bare W(110), reaction [C6H5O3P]H* + MoCl5 → [C6H5O3P]MoCl4* + HCl at a full inhibitor layer of phenylphosphonic acid (bound by PhPO3H2 → PC6H6O3* + ½ H2; 2.0 per nm²), 1.48 nm² cell, gas at 10 Pa by transition-state theory on r2SCAN+rVV10 (remark: not checked against measurements; the adsorbed precursor is ionized, so this holds only at about one per cell; with estimated vibrations) -> log10 of the net rate per site in s⁻¹ at 250 °C, for this reaction in the absence of competing ones 4.1, log10 of the net rate per site in s⁻¹ at 400 °C, for this reaction in the absence of competing ones 4.1, log10 of the net rate per site in s⁻¹ at 550 °C, for this reaction in the absence of competing ones 4.0
clean Ru(0001), reaction [C5H14NSi]* + Hf(OtBu)4 → OtBu* + [C5H14NSi]Hf(OtBu)3* (Hf(OtBu)4 = tetrakis(tert-butoxo)hafnium) at a full inhibitor layer of (dimethylamino)trimethylsilane (bound by SiMe3(NMe2) → SiC5H14N* + ½ H2; 1.9 per nm²), in-plane cell area 1.57 nm², pressure of the gas 10 Pa by transition-state theory on rev-vdW-DF2//r2SCAN+rVV10 (remark: not checked against measurements; a structure isn't fully relaxed; from a constrained structure, not a true saddle; with estimated vibrations) -> log10 of the first-order rate constant for reaction of the adsorbed species, in s⁻¹, at 250 °C -15.5
β-Si3N4(0001) functionalized with Si-H (6.0 nm⁻²) and NH (6.0 nm⁻²), reaction N-H* + RuCp2 → N-Ru(C5H5)* + CpH (RuCp2 = bis(cyclopentadienyl)ruthenium), in-plane cell area 1.50 nm², pressure of the gas 10 Pa by transition-state theory on rev-vdW-DF2//r2SCAN+rVV10 (remark: this method missed its lab check on sticking probabilities; with estimated vibrations) -> log10 of the first-order rate constant for reaction of the adsorbed species, in s⁻¹, at 250 °C -15.1
clean Ir(111), reaction MoO2Cl2 → MoO2Cl* + Cl* at a full inhibitor layer of butanethiol (bound by BuSH → C4H9S* + ½ H2; 5.7 per nm²), less one molecule per cell,, in-plane cell area 1.59 nm², pressure of the gas 10 Pa by transition-state theory on r2SCAN+rVV10 (remark: not checked against measurements; from a constrained structure, not a true saddle; the top may be a constrained point on the way into the layer; with estimated vibrations) -> log10 of the backward rate constant (s⁻¹) at 400 °C 1.2
amorphous HfO2 with 6.7 OH per nm², reaction CoCp(CO)2 → Co(CO)2* + C5H5* (CoCp(CO)2 = dicarbonyl(cyclopentadienyl)cobalt), 1.19 nm² cell, gas at 10 Pa by transition-state theory on rev-vdW-DF2//r2SCAN+rVV10 (remark: this method missed its lab check on sticking probabilities; a lower path may exist; one patch of a glass that a learned potential made; the saddle may be that of another motion; with estimated vibrations) -> log10 of the first-order rate constant for reaction of the adsorbed species, in s⁻¹, at 250 °C -8.7
hydroxylated m-ZrO2(-111) with 4.5 × 10¹⁴ bridging OH/cm², reaction O-H* + MoO2Cl2 → O-MoO2Cl* + HCl at a full inhibitor layer of butanethiol (bound by BuSH + OH* → C4H9S* + H2O; 3.0 per nm²), in-plane cell area 1.33 nm², pressure of the gas 10 Pa by transition-state theory on rev-vdW-DF2//r2SCAN+rVV10 (remark: not checked against measurements; from a constrained structure, not a true saddle; the products lie above the transition state; the separated products may be too high; with estimated vibrations) -> log10 of the net rate per site in s⁻¹ at 250 °C, for this reaction in the absence of competing ones 2.2, log10 of the net rate per site in s⁻¹ at 550 °C, for this reaction in the absence of competing ones 2.5
clean Cu(110), HfCl4 adsorbed on a full inhibitor layer of butanethiol (bound by BuSH → C4H9S* + ½ H2; 5.6 per nm²), less one molecule per cell,, lateral cell area: 1.08 nm² by optB88-vdW//r2SCAN+rVV10 (remark: not checked against measurements) -> adsorption energy of the intact molecule, negative when bound -0.63 eV
bare TiN(100), reaction Mo(cht)(CO)3 → Mo(cht)(CO)2* + CO* (Mo(cht)(CO)3 = tricarbonyl(cycloheptatriene)molybdenum) at a full inhibitor layer of trimethoxy(propyl)silane (bound by Si(nPr)(OMe)3 → SiC5H13O2* + CH3O*; 1.7 per nm²), 1.78 nm² cell by r2SCAN+rVV10 -> QTAIM charge of the reacting Ti atom at the transition state 1.83 e, QTAIM charge of the reacting Mo atom at the transition state 1.34 e, QTAIM charge of the reacting C atom at the transition state 0.88 e
amorphous SiO2 with 4.1 OH/nm², (ethylcyclopentadienyl)(pyrrolyl)ruthenium adsorbed on a full inhibitor layer of (dimethylamino)trimethylsilane (bound by SiMe3(NMe2) + H* → SiC3H9* + C2H7N; 2.8 per nm²), lateral cell area: 1.45 nm² by rev-vdW-DF2//r2SCAN+rVV10 (remark: not checked against measurements; one patch of a glass that a learned potential made; the slab has a lower form) -> adsorption energy of the intact molecule, negative when bound -0.54 eV
clean Co(0001), reaction RuCp2 → Ru(C5H5)* + C5H5* (RuCp2 = bis(cyclopentadienyl)ruthenium), in-plane cell area 0.84 nm², pressure of the gas 10 Pa by transition-state theory on rev-vdW-DF2//r2SCAN+rVV10 (remark: this method missed its lab check on sticking probabilities; a higher saddle may lie on the way; crowded by its periodic images; the adsorbed molecule has a nearly broken bond; the product can fall back, so it assumes a further step that takes 1 s) -> log10 of the net rate per site in s⁻¹ at 150 °C, for this reaction in the absence of competing ones 2.9, log10 of the net rate per site in s⁻¹ at 250 °C, for this reaction in the absence of competing ones 4.0, log10 of the net rate per site in s⁻¹ at 350 °C, for this reaction in the absence of competing ones 3.6, log10 of the net rate per site in s⁻¹ at 450 °C, for this reaction in the absence of competing ones 1.8
bare TaN(100) (cubic, distorted), MoOCl4 adsorbed, in-plane cell area 1.54 nm², pressure of the gas 10 Pa by transition-state theory on optB88-vdW//r2SCAN+rVV10 (remark: not checked against measurements; a bond of the adsorbed molecule is much longer than in the gas; a structure isn't fully relaxed; its electronic state is in doubt; the ideal slab's distortion is peculiar to this cell) -> log₁₀ of the equilibrium fractional surface coverage of the undissociated molecule at 250 °C, reactions excluded 0.0
amorphous MoO3 with 4.1 OH per nm² (a model of molybdenum's native oxide), H2O adsorbed on a full inhibitor layer of acetic acid (bound by AcOH + OH* → C2H3O2* + H2O; 4.1 per nm²), 1.46 nm² cell by r2SCAN+rVV10 (remark: one patch of a glass that a learned potential made) -> shortest distance from the molecule's H to the surface's O 2.01 Å, net molecular charge in the adsorbed state (Bader partitioning) -0.01 e
clean Mo(110), reaction [C4H9S]* + AlCl3 → Cl* + [C4H9S]AlCl2 at a full inhibitor layer of butanethiol (bound by BuSH → C4H9S* + ½ H2; 5.9 per nm²), lateral cell area: 1.54 nm² by optB88-vdW//r2SCAN+rVV10 (remark: not checked against measurements; from a constrained structure, not a true saddle; the products lie above the transition state; the top may be a constrained point on the way into the layer) -> transition-state energy relative to the separated reactants 1.72 eV
amorphous Al2O3 with 7.2 OH/nm², reaction [C7H5O2]* + MoCl5 → Cl* + [C7H5O2]MoCl4* at a full inhibitor layer of benzoic acid (bound by PhCOOH + OH* → C7H5O2* + H2O; 4.5 per nm²), less one molecule per cell,, lateral cell area: 1.11 nm² by optB88-vdW//r2SCAN+rVV10 (remark: not checked against measurements; from a constrained structure, not a true saddle; one patch of a glass that a learned potential made; the slab has a lower form) -> transition-state energy relative to the separated reactants 1.12 eV, activation energy from the adsorbed state 2.09 eV
amorphous Ta2O5 with 4.7 OH per nm², carrying the product of O-H* + MoCp2H2 → O-MoH(C5H5)2* + H2, reaction MoH(C5H5)2* + H2 → MoH2(C5H5)2* + H* (with that H on an atom that held the fragment, and then MoC10H12 leaves to the gas), 1.27 nm² cell, gas at 10 Pa by transition-state theory on rev-vdW-DF2//r2SCAN+rVV10 (remark: not checked against measurements; a lower path may exist; an upper limit; one patch of a glass that a learned potential made; the precursor's own reaction is doubtful; the slab has a lower form) -> log10 of the net rate per site in s⁻¹ at 150 °C, for this reaction in the absence of competing ones -10.0, log10 of the net rate per site in s⁻¹ at 250 °C, for this reaction in the absence of competing ones -7.4, log10 of the net rate per site in s⁻¹ at 350 °C, for this reaction in the absence of competing ones -5.6, log10 of the net rate per site in s⁻¹ at 450 °C, for this reaction in the absence of competing ones -4.3
native oxide of Co metal (wurtzite CoO(0001) model, 5.7 bridging OH groups per nm²), HfCl4 adsorbed on a full inhibitor layer of (dimethylamino)trimethylsilane (bound by SiMe3(NMe2) + H* → SiC3H9* + C2H7N; 2.8 per nm²), less one molecule per cell,, lateral cell area: 1.40 nm² by rev-vdW-DF2//r2SCAN+rVV10 (remark: not checked against measurements; this method nearly closes the oxide's gap) -> adsorption energy of the intact molecule, negative when bound -2.97 eV
amorphous RuO2 film on Ru(0001) bearing 3.8 OH/nm² (model of the native oxide on Ru), reaction MoCl5 → MoCl4* + Cl* at a full inhibitor layer of aniline (bound by aniline + OH* → C6H6N* + H2O; 3.8 per nm²), less one molecule per cell,, lateral cell area: 1.57 nm² by r2SCAN+rVV10 (remark: not checked against measurements; from a constrained structure, not a true saddle; its electronic state is in doubt; one patch of a glass that a learned potential made) -> transition-state energy relative to the separated reactants -2.19 eV, transition-state destabilization by the inhibitor (positive if raised), inhibited minus uninhibited surface at their respective best sites 0.06 eV
H-terminated 4H-SiC(0001) (one H per surface Si atom), MoCl5 adsorbed, lateral cell area: 0.98 nm² by r2SCAN+rVV10 (remark: on the hexagonally stacked one of this polytype's two terraces) -> shortest distance from the molecule's Cl to the surface's H 2.92 Å, net molecular charge in the adsorbed state (Bader partitioning) -0.03 e
Si(100)-(2×1), with one NH2 and one H on each dimer, and every NH2 on the same side of the row, reaction N-H* + MoO2Cl2 → N-MoO2Cl* + HCl at a full inhibitor layer of butanethiol (bound by BuSH + NH2* → C4H9S* + NH3; 3.4 per nm²), less one molecule per cell,, 1.18 nm² cell by optB88-vdW//r2SCAN+rVV10 (remark: not checked against measurements) -> energy of the adsorbed products relative to the separated reactants -0.15 eV, reaction energy including product desorption, relative to the separated reactants 0.17 eV
Si-OH/Ge-H-terminated Si0.5Ge0.5(100), every dimer having OH on its Si and H on its Ge, on alternate sides of the row, tricarbonyl(trimethylenemethane)ruthenium adsorbed on a full inhibitor layer of (dimethylamino)trimethylsilane (bound by SiMe3(NMe2) + H* → SiC3H9* + C2H7N; 3.3 per nm²), less one molecule per cell,, lateral cell area: 1.22 nm² by transition-state theory on r2SCAN+rVV10 (remark: not checked against measurements; one random arrangement of the alloy; with estimated vibrations) -> lg(k_des/s⁻¹), molecular desorption, T = 150 °C 12.1